Computed values

crystal & case & method & remark & minimum F-Ti distance from the solute [Å] & Hirshfeld magnetic moment of the F solute [μ_B] & fluorine solute atomic volume from Voronoi analysis [Å³] \\
\hline
F solute at the CSL-matched Rh(111)‖Ti(0001) interface & lowest-energy site, 1 solute per 1.00 nm², 16:13 coincidence of surface cells, 13.9° rotation, Ti strained 1.6% and 1.6% & r2SCAN & an idealized interface, with no sites tried inside the Ti; a lower structure may exist & 2.00 & 0.00 & 11.8 \\